Relaxed structures from a DFT study of N2O adsorbed on Rh(111) precovered with 1.3 hfac per nm²

They can include metastable forms and reference structures, such as a clean host or a free molecule. Learned potentials proposed many of the starting structures, and made any amorphous part.

A slab (C10F12H2O4Rh100), relaxed in rev-vdW-DF2 with the first 50 atoms held:
128
Lattice="13.4753 0 0 -6.7377 11.67 0 0 0 25" pbc="T T F"
Rh 0 1.556 6
Rh 2.695 1.556 6
Rh 5.39 1.556 6
Rh 8.085 1.556 6
Rh 10.78 1.556 6
Rh -1.347 3.89 6
Rh 1.348 3.89 6
Rh 4.043 3.89 6
Rh 6.738 3.89 6
Rh 9.433 3.89 6
Rh -2.695 6.224 6
Rh 0 6.224 6
Rh 2.695 6.224 6
Rh 5.39 6.224 6
Rh 8.085 6.224 6
Rh -4.043 8.558 6
Rh -1.347 8.558 6
Rh 1.348 8.558 6
Rh 4.043 8.558 6
Rh 6.738 8.558 6
Rh -5.39 10.892 6
Rh -2.695 10.892 6
Rh 0 10.892 6
Rh 2.695 10.892 6
Rh 5.39 10.892 6
Rh 1.348 0.778 8.2
Rh 4.043 0.778 8.2
Rh 6.738 0.778 8.2
Rh 9.433 0.778 8.2
Rh 12.128 0.778 8.2
Rh 0 3.112 8.2
Rh 2.695 3.112 8.2
Rh 5.39 3.112 8.2
Rh 8.085 3.112 8.2
Rh 10.78 3.112 8.2
Rh -1.347 5.446 8.2
Rh 1.348 5.446 8.2
Rh 4.043 5.446 8.2
Rh 6.738 5.446 8.2
Rh 9.433 5.446 8.2
Rh -2.695 7.78 8.2
Rh 0 7.78 8.2
Rh 2.695 7.78 8.2
Rh 5.39 7.78 8.2
Rh 8.085 7.78 8.2
Rh -4.043 10.114 8.2
Rh -1.347 10.114 8.2
Rh 1.348 10.114 8.2
Rh 4.043 10.114 8.2
Rh 6.738 10.114 8.2
Rh 9.437 2.336 10.348
Rh 0.01 9.331 10.35
Rh 5.397 0 10.357
Rh 1.334 2.327 10.356
Rh 4.047 2.333 10.355
Rh 6.767 2.321 10.396
Rh 12.112 2.333 10.41
Rh -2.692 4.675 10.372
Rh -0.021 4.653 10.37
Rh 2.691 4.671 10.353
Rh 5.392 4.671 10.35
Rh 8.092 4.673 10.352
Rh -4.016 6.99 10.393
Rh -1.347 6.995 10.362
Rh 1.345 6.996 10.355
Rh 4.041 7.02 10.385
Rh 6.742 7.011 10.356
Rh -5.383 9.333 10.36
Rh -2.675 9.323 10.385
Rh 2.689 9.31 10.41
Rh 5.383 9.341 10.372
Rh -4.05 11.668 10.352
Rh 1.353 11.663 10.352
Rh 4.044 11.661 10.358
Rh 6.709 11.656 10.394
Rh 0.016 1.555 12.527
Rh 2.702 1.563 12.528
Rh 5.389 1.571 12.525
Rh 10.773 1.621 12.533
Rh 1.368 3.885 12.522
Rh 4.043 3.888 12.52
Rh 6.723 3.909 12.519
Rh 9.396 3.936 12.508
Rh 0.037 6.204 12.546
Rh 2.711 6.199 12.519
Rh 5.399 6.212 12.521
Rh 8.069 6.238 12.523
Rh -4.036 8.578 12.521
Rh 6.764 8.556 12.513
Rh -5.378 10.908 12.528
Rh -2.715 10.924 12.524
Rh -0.023 10.942 12.511
Rh 2.657 10.886 12.548
Rh 8.104 1.578 12.599
Rh -1.329 3.899 12.585
Rh 4.029 8.55 12.586
Rh -1.352 8.643 12.551
Rh 1.311 8.561 12.588
Rh -2.68 6.249 12.755
Rh 5.381 10.901 12.75
O 9.532 1.285 14.239
O -0.104 8.282 14.245
C -0.301 6.917 14.464
C 2.997 11.593 14.469
O -1.693 4.177 14.565
O 4.361 8.851 14.564
C -1.756 6.626 14.676
C 4.454 11.3 14.671
C -2.333 5.315 14.763
C 5.018 9.982 14.757
H 11.749 0.436 15.165
H -2.307 7.434 15.174
F 9.152 4.091 15.29
F 1.933 6.829 15.334
F 6.983 8.722 15.306
F 0.757 11.438 15.326
C 0.657 6.431 15.567
C 2.056 11.127 15.595
F 0.664 5.09 15.7
C 9.913 5.151 15.671
F 9.115 6.245 15.69
C 6.24 9.801 15.673
F 7.061 10.878 15.687
F 2.123 9.807 15.824
F 9.118 0.095 16.749
F 0.286 6.958 16.761
F 10.317 4.917 16.938
F 5.825 9.587 16.939
